Compound, Symmetry, Case, Functional, Remark, Result
gaseous GeMe(NMe2), -, name: (dimethylamido)(methyl)germanium, binary-encounter-Bethe (BEB) theory on G0W0 levels//ωB97X-D3(BJ), not checked against measurements, electron energy at the ionization cross section maximum 67 eV
α-cristobalite SiO2(101) surface with 4.9 single silanol groups per nm², -, "band of the O-H stretch of hydrogen-bonded OH bonded to Si (2 modes per cell) at the reacting site after the step Hf-O-H* + SiH(NMe2)3 → Hf-O-SiH(NMe2)2* + HNMe2 (earlier: HfCl4 binds at O-H and loses Cl as HCl, then H2O replaces the grafted group's Cl with OH, releasing HCl (three times)), in-plane cell area of 1.6 nm²", r2SCAN+rVV10, not checked against measurements; the product may have lower forms, out-of-plane IR intensity per cell 720 km/mol
monoclinic ZrO2, No. 14, "O vacancy complexed with a La dopant on a Zr site, charge +2, spin 1/2, on the O site with 3 Zr at a mean 2.09 Å, about C1 symmetry, nucleus: Zr with 7 O at 2.04 to 2.62 Å, 2.62 Å from the atom with the most spin", PBEsol on HSE06 geometries, the isotropic part lacks core polarization, Zr-91 spin-dipolar hyperfine constant A_dip (A∥ = A_iso + 2A_dip) -0.27 MHz
free-standing (110)-cut membrane of rutile-structured GeO2 (P42/mnm) comprising 4 cationic layers, -, "2×1 surface unit cell, area 36 Å², NH3 adsorbed on both sides, 2 on each", LDA on r2SCAN+rVV10 geometries, not checked against measurements, "surface formation energy (mean of both faces, relative to the crystal and free NH3 at 0 K) -0.4 J/m^2; energy relative to bulk rutile (P42/mnm) and isolated NH3 at 0 K -112.5 meV per cation; binding energy per adsorbed NH3 relative to the pristine film (negative for favorable binding) -1.876 eV"
amorphous Ga-Zn oxide (Ga:Zn = 1:5), -, "Zn atom (bonded to 5 O at 2.00 to 2.21 Å), defect-free, quenched sample 3", LAK on r2SCAN geometries, such values missed their lab check; a learned potential made the glass, ⁶⁷Zn quadrupole coupling constant (C_Q) 16.4 MHz
Ni(cyclo[CCHCHCHCH])(NO) at the Al-terminated Ni2Al3(10-11) surface, -, -, rev-vdW-DF2, "some starts fell apart, so it may be short-lived", minimum bond length from adsorbed-species nickel to surface aluminum 2.29 Å; minimum bond length from adsorbed-species carbon to surface aluminum 2.01 Å; minimum bond length from adsorbed-species nitrogen to surface aluminum 1.97 Å; minimum bond length from adsorbed-species oxygen to surface aluminum 1.77 Å; longest Ni-C bond length in the adsorbate 2.21 Å; largest C-C bond length inside the adsorbate 1.45 Å
(-111)-oriented monoclinic HfO2 after surface hydroxylation (2.3 × 10¹⁴ terminal and 2.3 × 10¹⁴ bridging OH groups/cm²), -, "C atom (in C3H8AlO2; bonded to H, O and 2 C) of the adsorbed product of the step O-AlMe(OiPr)* + H2O → O-Al(OH)(OiPr)* + CH4 (earlier: AlMe2(OiPr) monomer binds at O-H and loses Me as CH4), surface coverage 0.76 nm⁻²", HSE06 ΔSCF on r2SCAN+rVV10 geometries, "its lab check passed, but had no case like this; the product may have lower forms", "EB(C 1s) (adsorbate-free surface E_vac = 0, calibrated to one experimental line) 291.66 eV"
"β-Si3N4(0001) (NH2: 6.0 nm⁻², NH: 6.0 nm⁻²)", -, "gain peak (mostly the C-C stretch of CH bonded to two C and Ru) in the infrared difference spectrum (after less before, reacting groups only, field normal to the surface, 20 cm-1 line width) of the step N-H* + RuCp2 → N-Ru(C5H5)* + CpH, in-plane cell area of 1.5 nm²", r2SCAN+rVV10, such values missed their lab check in r2SCAN+rVV10; the product may have lower forms, harm. freq. 1117 cm^-1
zinc-blende InSb, No. 216, interstitial K atom, r2SCAN+rVV10 with HSE06 band edges + a hydrogenic model with r2SCAN's band mass, "an unsure finite-size correction; a lower state may be missing; spin-orbit coupling matters here, and is left out; this method missed its lab check", (+1/0) defect level above the top of the valence band 0.36 eV; donor ionization energy (+1/0) 0.00 eV
"regular As-As bond + H, near the Al2O3/In0.5Ga0.5As(001) interface, As-terminated", -, "1.2 Å inside In0.5Ga0.5As from interface 2, where its bottom As-terminated (001) surface meets Al2O3", r²SCAN, one site in one model; a lower state of another sort isn't counted; the passivant doesn't stay bonded at the defect; not checked against measurements, "binding energy of H referenced to interstitial H (9.1 Å into In0.5Ga0.5As), Fermi energy at the VBM of In0.5Ga0.5As, positive = bound 1.29 eV; dissociation energy to interstitial H 9.1 Å inside the In0.5Ga0.5As, Fermi level at the middle of the In0.5Ga0.5As band gap 1.29 eV; H trapping energy relative to the H interstitial 9.1 Å into In0.5Ga0.5As (positive = bound), EF = EC of In0.5Ga0.5As 1.29 eV"
B at the Cu(111)/Ta-terminated rock-salt TaN(111) coincidence interface, -, "1 solute per 0.72 nm², 13:9 surface unit cell match, twist angle 13.9°, TaN strain -2.3% and -2.3%", GGA-PBEsol, "not checked against measurements; an idealized interface, with no sites tried inside the TaN; the partner has distorted", "minimum segregation energy over all sites, relative to an interstitial site in bulk Cu (negative if bound) -1.78 eV"
hexagonal TaSi2, No. 180, "suspended 1.18 nm diameter [2-1-10]-oriented nanowire, longitudinal transport at 300 K, one 36-atom Ta12Si24 unit per period", r²SCAN, "not checked against measurements; partly reconstructed from the ideal cut; magnetic here, unlike the bulk, perhaps spuriously", ballistic conductance at E − EF = -0.2 eV 3.06 G₀; ballistic conductance at E − EF = -0.1 eV 3.65 G₀; ballistic conductance at E − EF = +0.1 eV 2.20 G₀; ballistic conductance at E − EF = +0.2 eV 1.84 G₀
pristine RuAl(110), -, "ordered monolayer of the sulfonic acid C10H5F17O3S (R-SO3H → RSO3* + ½ H2, R = 1H,1H,2H,2H-perfluorodecyl), packing density 2.28 molecules/nm², 2 per supercell", optB88-vdW on rev-vdW-DF2 geometries, this kind of calculation missed its lab check; r2SCAN+rVV10's magnetism here may be an artefact; such changes were mostly too negative; noisy by about 0.05 eV, work-function modification Δϕ due to the coating -0.27 eV
clean GaN(10-10) surface, -, "surface Ga atom (bonded to 3 N, and to O of the adsorbate; 0.1 Å below the adsorbate-free surface's top heavy atom) beside intact adsorbed Mo(CO)6, surface coverage 1.01 nm⁻²", r2SCAN ΔSCF on r2SCAN+rVV10 geometries, "its lab check passed, but had no case like this", ΔEB(Ga 2p3/2) relative to the substrate line 0.43 eV; Ga 2p3/2 initial-state shift vs. the substrate line 0.25 eV; final-state term of ΔEB(Ga 2p3/2) relative to the substrate peak 0.18 eV
"Mg and Ge co-doped wurtzite AlN (8.33% and 8.33% of cation sites, respectively)", -, "zero pressure, single Al40Mg4Ge4N48 SQS realization, lowest switching path found with all atoms free to move independently, 48 f.u.", HSE06 on r2SCAN+rVV10 geometries, -, computed Eg (at the transition state) 4.2 eV
zinc-blende GaP, F-43m, "Si on Ga's site next to a vacancy of Ga, charge 0, spin 1, about Cs symmetry, nucleus: P with 4 Ga at 2.36 to 2.38 Å, 3.85 Å from the atom with the most spin, mean of 2 alike", HSE, the isotropic part lacks core polarization, A_iso(³¹P) 17.7 MHz; dipolar ³¹P hyperfine coupling T (A∥ = A_iso + 2T) 8.71 MHz